* K3RbSeTe4 (space group Imm2): PBE maximum first-shell Rb–neighbour separation r_max 3.764 Å
* ordered K0.5Rb0.5YCdAs2 (space group Cm), +1.5% equibiaxial strain in (001): PBEsol maximum first-shell Rb–neighbour separation r_max 4.277 Å, strain perpendicular to the (001) plane -1.156 %
* RbAlPBr (space group Cc), +0.5% equibiaxial strain in (100): PBEsol maximum first-shell Rb–neighbour separation r_max 3.853 Å, strain perpendicular to the (100) plane -0.470 %
* RbAuO2 (space group Cmcm), +0.8% equibiaxial strain in (001): PBEsol maximum first-shell Rb–neighbour separation r_max 3.005 Å, strain perpendicular to the (001) plane -0.208 %